Computed values

## c-C5* → CCCCC* step on the Rh (211) facet, ring-C5: a ring of bare carbon atoms
rev-vdW-DF2 results
stretched C–C distance of the dissociating bond in the transition state: 1.86 angstrom
TS imaginary mode frequency with a frozen slab (absolute value): 603 cm⁻¹
net Bader charge of the adsorbate at the transition state: -1.02 e
ΔZPE‡ (forward): -0.08 eV

## the reaction CH2C* → CH2* + C* on Ir(211)
rev-vdW-DF2 results
stretched C–C distance of the dissociating bond in the transition state: 2.39 angstrom
TS imaginary mode frequency with a frozen slab (absolute value): 210 cm⁻¹
net Bader charge of the adsorbate at the transition state: -0.51 e
ΔZPE‡ (forward): -0.10 eV

## the reaction CCHCCHCO* → CHCCHC* + CO* on Ru(0001)
rev-vdW-DF2 results
stretched C–C distance of the dissociating bond in the transition state: 1.57 angstrom
TS imaginary mode frequency with a frozen slab (absolute value): 150 cm⁻¹
net Bader charge of the adsorbate at the transition state: -1.03 e
ΔZPE‡ (forward): -0.04 eV

## CHC* → CH* + C* on Mo(110)
rev-vdW-DF2 results
stretched C–C distance of the dissociating bond in the transition state: 2.05 angstrom
TS imaginary mode frequency with a frozen slab (absolute value): 426 cm⁻¹
net Bader charge of the adsorbate at the transition state: -1.65 e
ΔZPE‡ (forward): -0.07 eV